{"compound": "C20H24BrNO3", "space_group": "P1", "method": "hybrid DFT (HSE06)", "theoretical smallest direct band-gap energy Eg,dir [eV]": 3.92, "bandgap calculated with spin–orbit coupling (SOC) [eV]": 3.78}
{"compound": "AlIn5Mg4", "space_group": "P4/mmm", "method": "DFT (r2SCAN)", "CIE L*": 95, "CIELAB a*": -1, "yellowness (b*)": 1, "CIELAB chroma C*": 1}
{"compound": "Pd3RhSi4", "space_group": "Pm", "method": "DFT (r2SCAN)", "Rh–Si nearest-neighbor distance [Å]": 2.39, "Pd–Si nearest-neighbor distance [Å]": 2.41}
{"compound": "CmCl3", "space_group": "P63/m", "method": "hybrid DFT (HSE06)", "theoretical band gap [eV]": 5.57}
{"compound": "AuBr2ClK4", "space_group": "P2/m", "method": "r2SCAN + spin-orbit coupling", "spin splitting of the valence band [meV]": 0.00, "spin-splitting parameter α of the valence band [eV Å]": 0.00, "spin-orbit-induced spin splitting in the conduction band [meV]": 0.00, "conduction-band spin-splitting coefficient α [eV Å]": 0.00}
{"compound": "C12H16Cs2N12O16Zn", "space_group": "C2/m", "method": "r2SCAN+rVV10", "average electron effective mass [m_e]": 2.80}
{"compound": "rubidium tetrachlorocuprate(II)", "space_group": "Cmce", "method": "r2SCAN+U+rVV10", "electric field gradient Vzz at Rb [×10²¹ V/m²]": -0.46, "(Vxx − Vyy)/Vzz at the Rb site": 0.04, "absolute value of eQV_zz/h at the rubidium nucleus [MHz]": 1.49, "highest pure quadrupole resonance frequency of rubidium [MHz]": 0.747, "electric field gradient Vzz at Cu [×10²¹ V/m²]": -13.2, "(Vxx − Vyy)/Vzz at the Cu site": 0.02}
{"compound": "Cu2Ga2Sr", "space_group": "I4/mmm", "method": "DFT (r2SCAN)", "mean atomic volume [Å3/atom]": 18.8}
{"compound": "C8H5BrO4", "space_group": "P-1", "method": "r2SCAN+rVV10", "H–O nearest-neighbor distance [Å]": 1.01, "C–H nearest-neighbor distance [Å]": 1.08, "C–O nearest-neighbor distance [Å]": 1.23, "shortest C–C distance [Å]": 1.38, "C–Br nearest-neighbor distance [Å]": 1.89}
{"compound": "BiCo6Y12", "space_group": "Im-3", "method": "DFT (r2SCAN)", "electric field gradient Vzz at Bi [×10²¹ V/m²]": 0.00}
{"compound": "Mn3OF5", "space_group": "C2/m", "method": "r2SCAN+U", "elastic modulus c11 [GPa]": 187, "elastic modulus c12 [GPa]": 62.9, "elastic modulus c13 [GPa]": 112, "elastic modulus c22 [GPa]": 171, "elastic modulus c23 [GPa]": 57.3, "elastic modulus c33 [GPa]": 194}
{"compound": "TiPdPt", "space_group": "Pnma", "method": "DFT (r2SCAN)", "mean atomic volume [Å3/atom]": 15.2}